Computed values

Within DFT-PBEsol, Zn₂TiGeO₆ (space group No. 146) is found to have a polycrystalline P-wave velocity of 7.547 km/s, a polycrystalline shear wave velocity of 4.038 km/s and a θD from elastic constants of 626.6 K.

PtCo₂Cu₃ (space group No. 187) was studied in DFT-r2SCAN, where its theoretical density equals 11.35 g cm⁻³, its average distance from each atom to its closest neighbor equals 2.544 Å, its a equals 2.582 Å, its c equals 12.76 Å and its average of the 12 shortest interatomic distances from the Co site equals 2.563 Å.

Ba₆Bi₃IBr₂ (space group No. 12) was studied in AM05 (remark: doubtful), where its conduction-band effective mass equals 0.41 m_0.

Ca₂OsO₆ (space group No. 147) was studied in SevenNet-l3i5+D3(BJ) (machine-learned potential), where its heat of formation equals -1.9 eV per atom.

BaMgGa₃ (space group No. 119) was studied in DFT-r2SCAN, where its theoretical density equals 5.204 g cm⁻³, its average distance from each atom to its closest neighbor equals 2.845 Å, its a equals 4.539 Å, its c equals 11.48 Å and its average distance from the Ga site to its first coordination shell equals 2.735 Å.

Within PET-OMAD-S (machine-learned potential), delta-hafnium nitride (+5.4% shear strain between [001] and [110]) is found to have a strain energy Es of 11.68 meV atom⁻¹ and a shear component of the stress tensor of 5.613 GPa.

Within SCAN0, ordered Rb₀.₂₅K₀.₇₅NaS (space group No. 107) (+1.8% shear strain between [100] and [001]) is found to have a calculated min. direct gap of 4.494 eV.

Within DFT-r2SCAN, PdAgNiSn2 (space group P3m1) is found to have an average DOS within approximately ±0.2 eV of the Fermi level of 0.316 states/eV per atom.

Na₃HF₂ (space group No. 71) (-1.6% uniaxial strain along [001]) was studied in DFT-PBEsol, where its wavenumber of the lowest-lying optical phonon at the Brillouin zone centre (negative if imaginary) equals 154.9 cm-1, its orientationally averaged electronic relative permittivity εr,∞ equals 2.232 and its static refractive index n(0) averaged over directions equals 1.494.

Within DFT-HSE06, PtPd₅ (space group No. 65) is found to have an atomic volume of 15 A^3/atom.

Within DFT (LDA), Ga₅AgS₈ (space group No. 216) is found to have an average DOS within approximately ±0.4 eV of the Fermi level of 0.204 states/eV per atom.

Within DFT-HSE06, FePt₂Ni (space group No. 123) (-0.5% biaxial strain in the (001) plane) is found to have a magnetic moment per atom of 1.4 μ_B/atom.